| Compound | Space group | Case | Method | Remark | Result |
|---|---|---|---|---|---|
| (110) Cr$_{5}$Ir surface | #123 | 6.0-Å-thick slab | SevenNet-l3i5 (machine-learned potential) | - | surface energy 3.09 J/m² |
| (110) half-Heusler HfRhAs surface | #216 | 12.7-Å-thick slab | GAM | - | surface energy 1.41 J/m² |
| Sc2AsSe | - | (11-20) film, about 10 Å thick ({110} on the underlying cubic axes), with Bi for the outermost Sc | DFT-r2SCAN | - | work function 3.65 eV |
| FeNi2W | P4/mmm | - | TM | doubtful: it includes the strain energy of another functional's geometry | energy of mixing from Fe3W and Ni3W in the Pm-3m structure -99.45 meV/atom |
| (110) PtIn$_{5}$ surface | #140 | 7.0-Å-thick slab | HISS | - | calculated band gap 0.00 eV |
| (010) LiC$_{2}$HO$_{2}$ surface | #2 | 9.4-Å-thick slab | HISS | - | ionization energy 7.77 eV |
| Ga$_{3}$BNP$_{3}$ | #8 | - | DFT-r2SCAN | - | formation energy -0.37 eV per atom |
| (10$\bar{1}$0) Cu$_{2}$Al surface | #164 | 10.7-Å-thick slab | PBEsol+D3(BJ) | - | density of states within about 0.2 eV of the Fermi level 0.337 states/eV per atom |